formula; space group; theory; remark; result; expt.
serrabrancaite (MnPO4·H2O); -; r2SCAN+U; -; "phonon cutoff frequency 3389 cm^-1; highest zone-center longitudinal optical phonon frequency 3387 cm^-1; average phonon wavenumber 753 cm^-1; Debye temp. (from avg. phonon frequency) 1445 K; largest phonon band gap 1707 cm^-1; phonon zero-point energy E_ZP 140.1 meV atom⁻¹"; -
double perovskite Sr2CoNbO6; Fm-3m, no. 225; r2SCAN+U; -; "phonon cutoff frequency 845 cm^-1; average phonon wavenumber 347 cm^-1; Debye temp. (from avg. phonon frequency) 666 K; largest phonon band gap 103 cm^-1; phonon zero-point energy E_ZP 64.6 meV atom⁻¹; isochoric specific heat capacity (298 K) 0.457 J/(g K)"; -
Sn3W(PO4)6; R3, no. 146; r²SCAN; -; "phonon cutoff frequency 1289 cm^-1; highest zone-center longitudinal optical phonon frequency 1289 cm^-1; average phonon wavenumber 509 cm^-1; Debye temp. (from avg. phonon frequency) 976 K; largest phonon band gap 207 cm^-1; phonon zero-point energy E_ZP 94.6 meV atom⁻¹"; -
UIBr3; C2/m; r2SCAN+rVV10; -; "phonon cutoff frequency 233 cm^-1; highest zone-center longitudinal optical phonon frequency 233 cm^-1"; -
Ba2CoGe2O7; P-42_1m, no. 113; r2SCAN+U; -; "phonon cutoff frequency 846 cm^-1; highest zone-center longitudinal optical phonon frequency 846 cm^-1; average phonon wavenumber 331 cm^-1; Debye temp. (from avg. phonon frequency) 635 K; largest phonon band gap 156 cm^-1; phonon zero-point energy E_ZP 61.6 meV atom⁻¹"; -
Al2SbAs; P-4m2; r2SCAN+rVV10; -; "phonon cutoff frequency 378 cm^-1; average phonon wavenumber 218 cm^-1; Debye temp. (from avg. phonon frequency) 418 K; largest phonon band gap 108 cm^-1; phonon zero-point energy E_ZP 40.5 meV atom⁻¹; isochoric specific heat capacity (298 K) 0.356 J/(g K)"; -
rock-salt indium mononitride; Fm-3m, no. 225; r²SCAN; -; "phonon cutoff frequency 568 cm^-1; highest zone-center longitudinal optical phonon frequency 556 cm^-1; average phonon wavenumber 281 cm^-1; Debye temp. (from avg. phonon frequency) 539 K; largest phonon band gap 0 cm^-1; phonon zero-point energy E_ZP 52.2 meV atom⁻¹"; "InN (P63mc): Debye temperature = 660 K (298 K); InN (wurtzite, P63mc): zone-centre LO phonon = 593 cm⁻¹ (300 K, E1, Raman scattering)"
orthorhombic Bi2MoO6; -; r²SCAN; -; "phonon cutoff frequency 947 cm^-1; average phonon wavenumber 324 cm^-1; Debye temp. (from avg. phonon frequency) 621 K; largest phonon band gap 26 cm^-1; phonon zero-point energy E_ZP 60.2 meV atom⁻¹; isochoric specific heat capacity (298 K) 0.291 J/(g K)"; -
ZrTeS2; P2_1/m, no. 11; r2SCAN+rVV10; may be too low, without LO-TO splitting; phonon cutoff frequency 386 cm^-1; -
copper(II) niobate; P-1, no. 2; r²SCAN; -; "phonon cutoff frequency 903 cm^-1; highest zone-center longitudinal optical phonon frequency 903 cm^-1; average phonon wavenumber 377 cm^-1; Debye temp. (from avg. phonon frequency) 724 K; largest phonon band gap 0 cm^-1; phonon zero-point energy E_ZP 70.2 meV atom⁻¹"; -
CaAgScF6; P42nm; r²SCAN; -; "phonon cutoff frequency 564 cm^-1; highest zone-center longitudinal optical phonon frequency 564 cm^-1; average phonon wavenumber 238 cm^-1; Debye temp. (from avg. phonon frequency) 457 K; largest phonon band gap 14 cm^-1; phonon zero-point energy E_ZP 44.3 meV atom⁻¹"; -
RbGaPH; P3m1, no. 156; r²SCAN; -; "phonon cutoff frequency 1722 cm^-1; highest zone-center longitudinal optical phonon frequency 1721 cm^-1; average phonon wavenumber 387 cm^-1; Debye temp. (from avg. phonon frequency) 742 K; largest phonon band gap 809 cm^-1; phonon zero-point energy E_ZP 72.0 meV atom⁻¹"; -
Lu(OH)2Cl; Pnma, no. 62; r2SCAN+rVV10; -; "phonon cutoff frequency 3709 cm^-1; highest zone-center longitudinal optical phonon frequency 3709 cm^-1; average phonon wavenumber 750 cm^-1; Debye temp. (from avg. phonon frequency) 1439 K; largest phonon band gap 2757 cm^-1; phonon zero-point energy E_ZP 139.5 meV atom⁻¹"; -
Cs2AgNbS4; Fddd, no. 70; r2SCAN+rVV10; -; "phonon cutoff frequency 442 cm^-1; highest zone-center longitudinal optical phonon frequency 440 cm^-1; average phonon wavenumber 165 cm^-1; Debye temp. (from avg. phonon frequency) 316 K; largest phonon band gap 146 cm^-1; phonon zero-point energy E_ZP 30.6 meV atom⁻¹"; -
BiSc2WO8; Cmmm, no. 65; r²SCAN; "has imaginary modes; may be too low, without LO-TO splitting"; phonon cutoff frequency 840 cm^-1; -
YTiSi2O7; C2, no. 5; r2SCAN+U; -; "phonon cutoff frequency 1100 cm^-1; highest zone-center longitudinal optical phonon frequency 1100 cm^-1; average phonon wavenumber 466 cm^-1; Debye temp. (from avg. phonon frequency) 894 K; largest phonon band gap 145 cm^-1; phonon zero-point energy E_ZP 86.7 meV atom⁻¹"; -
Ba4Mg(CN2)4F2; P2_1/c, no. 14; r²SCAN; -; "phonon cutoff frequency 2135 cm^-1; highest zone-center longitudinal optical phonon frequency 2135 cm^-1; average phonon wavenumber 466 cm^-1; Debye temp. (from avg. phonon frequency) 895 K; largest phonon band gap 698 cm^-1; phonon zero-point energy E_ZP 86.7 meV atom⁻¹"; -
Ag2CdO4; I41/amd; r²SCAN; -; "phonon cutoff frequency 634 cm^-1; highest zone-center longitudinal optical phonon frequency 630 cm^-1; average phonon wavenumber 311 cm^-1; Debye temp. (from avg. phonon frequency) 596 K; largest phonon band gap 55 cm^-1; phonon zero-point energy E_ZP 57.8 meV atom⁻¹"; -
Pd2MnSn; Fm-3m, no. 225; r²SCAN; -; "phonon cutoff frequency 194 cm^-1; average phonon wavenumber 122 cm^-1; Debye temp. (from avg. phonon frequency) 234 K; largest phonon band gap 7 cm^-1; phonon zero-point energy E_ZP 22.7 meV atom⁻¹; isochoric specific heat capacity (298 K) 0.250 J/(g K)"; -
Na2Ni3(PO4)2(OH)2; C2/m; r2SCAN+U; -; "phonon cutoff frequency 3550 cm^-1; highest zone-center longitudinal optical phonon frequency 3549 cm^-1; average phonon wavenumber 560 cm^-1; Debye temp. (from avg. phonon frequency) 1074 K; largest phonon band gap 2332 cm^-1; phonon zero-point energy E_ZP 104.1 meV atom⁻¹"; -
In6ReO12; R-3; r²SCAN; -; "phonon cutoff frequency 782 cm^-1; average phonon wavenumber 328 cm^-1; Debye temp. (from avg. phonon frequency) 630 K; largest phonon band gap 72 cm^-1; phonon zero-point energy E_ZP 61.1 meV atom⁻¹; isochoric specific heat capacity (298 K) 0.351 J/(g K)"; -
Y6Pt13Ga4; Im-3m, no. 229; r²SCAN; -; "phonon cutoff frequency 240 cm^-1; average phonon wavenumber 125 cm^-1; Debye temp. (from avg. phonon frequency) 239 K; largest phonon band gap 46 cm^-1; phonon zero-point energy E_ZP 23.2 meV atom⁻¹; isochoric specific heat capacity (298 K) 0.165 J/(g K)"; -
beta-MgMoO4; C2/m; r²SCAN; -; "phonon cutoff frequency 1026 cm^-1; highest zone-center longitudinal optical phonon frequency 1025 cm^-1; average phonon wavenumber 400 cm^-1; Debye temp. (from avg. phonon frequency) 766 K; largest phonon band gap 235 cm^-1; phonon zero-point energy E_ZP 74.3 meV atom⁻¹"; -
TaNiGa; F-43m, no. 216; r²SCAN; -; "phonon cutoff frequency 305 cm^-1; highest zone-center longitudinal optical phonon frequency 305 cm^-1; average phonon wavenumber 196 cm^-1; Debye temp. (from avg. phonon frequency) 376 K; largest phonon band gap 22 cm^-1; phonon zero-point energy E_ZP 36.4 meV atom⁻¹"; -
LuBiO3; Pnma; r²SCAN; -; "phonon cutoff frequency 595 cm^-1; highest zone-center longitudinal optical phonon frequency 595 cm^-1; average phonon wavenumber 264 cm^-1; Debye temp. (from avg. phonon frequency) 506 K; largest phonon band gap 25 cm^-1; phonon zero-point energy E_ZP 49.0 meV atom⁻¹"; -
Ba8Te4Se3S; R-3m, no. 166; r2SCAN+rVV10; -; "phonon cutoff frequency 182 cm^-1; highest zone-center longitudinal optical phonon frequency 182 cm^-1; average phonon wavenumber 93 cm^-1; Debye temp. (from avg. phonon frequency) 179 K; largest phonon band gap 0 cm^-1; phonon zero-point energy E_ZP 17.3 meV atom⁻¹"; -
K4MnBr6; R-3c, no. 167; r2SCAN+U+rVV10; -; "phonon cutoff frequency 192 cm^-1; highest zone-center longitudinal optical phonon frequency 192 cm^-1; average phonon wavenumber 100 cm^-1; Debye temp. (from avg. phonon frequency) 192 K; largest phonon band gap 0 cm^-1; phonon zero-point energy E_ZP 18.6 meV atom⁻¹"; -
D03 trimanganese silicide; -; r²SCAN; -; "phonon cutoff frequency 370 cm^-1; average phonon wavenumber 247 cm^-1; Debye temp. (from avg. phonon frequency) 473 K; largest phonon band gap 0 cm^-1; phonon zero-point energy E_ZP 45.9 meV atom⁻¹; isochoric specific heat capacity (298 K) 0.457 J/(g K)"; -
BiSb3Te6; Cm; r2SCAN+rVV10; -; "phonon cutoff frequency 169 cm^-1; average phonon wavenumber 87 cm^-1; Debye temp. (from avg. phonon frequency) 166 K; largest phonon band gap 0 cm^-1; phonon zero-point energy E_ZP 16.1 meV atom⁻¹; isochoric specific heat capacity (298 K) 0.183 J/(g K)"; -
PtSe2F; P-1; r2SCAN+rVV10; -; "phonon cutoff frequency 504 cm^-1; highest zone-center longitudinal optical phonon frequency 504 cm^-1; average phonon wavenumber 183 cm^-1; Debye temp. (from avg. phonon frequency) 351 K; largest phonon band gap 204 cm^-1; phonon zero-point energy E_ZP 34.0 meV atom⁻¹"; -
BaSrGeO4; P2_12_12_1, no. 19; r²SCAN; -; "phonon cutoff frequency 813 cm^-1; highest zone-center longitudinal optical phonon frequency 813 cm^-1; average phonon wavenumber 299 cm^-1; Debye temp. (from avg. phonon frequency) 574 K; largest phonon band gap 268 cm^-1; phonon zero-point energy E_ZP 55.7 meV atom⁻¹"; -
AgCrSnS4; Imma, no. 74; r²SCAN; -; "phonon cutoff frequency 368 cm^-1; average phonon wavenumber 213 cm^-1; Debye temp. (from avg. phonon frequency) 408 K; largest phonon band gap 0 cm^-1; phonon zero-point energy E_ZP 39.6 meV atom⁻¹; isochoric specific heat capacity (298 K) 0.388 J/(g K)"; -